## monoclinic In3PSb2(010) (Cm, #8), film thickness 13.4 Å
optPBE-vdW results
theoretical lowest direct band-gap energy E_dir: 0.485 eV

## trigonal MgPbSnS3 (P3m1, #156), Ge on the Sn site, 1-in-4 replacement
PBE0-1/3+SOC results
theoretical widest band gap in the vicinity of the Fermi level: 1.495 eV
theoretical energy of the lowest unoccupied state relative to the highest occupied state: 1.495 eV

## cubic Ti6Ga2O(111) (Fm-3m, #225), film thickness 13.9 Å
r2SCAN results
E_vac − EF: 4.29 eV

## CaMnFeSi2 (I-4m2), (100) surface, 7.7 Å film
BLYP results
density of states within about 0.2 eV of the Fermi energy: 0.728 states/eV per atom
largest local magnetic moment (spin contribution): 3.143 Bohr magnetons

## orthorhombic BaTeSe(100) (Imm2, #44), film thickness 8.7 Å
MS-B86bl results
remark: doubtful: it includes the strain energy of another functional's geometry
surface energy σ: 0.37 J/m²

## BaSr3La4N4Se4 (P1)
PET-OMat-S (machine-learned potential) results
formation energy: -1.61 eV atom⁻¹

## orthorhombic AgHS (Ama2, #40), Se on the S site, 1-in-8 replacement
mBEEF results
theoretical widest band gap in the vicinity of the Fermi level: 1.461 eV
theoretical energy of the lowest unoccupied state relative to the highest occupied state: 1.461 eV

## monoclinic Nb2CoSi2(010) (C2/m, #12), film thickness 3.7 Å
MACE-MPA-0 (machine-learned potential) results
surface energy σ: 2.40 J/m²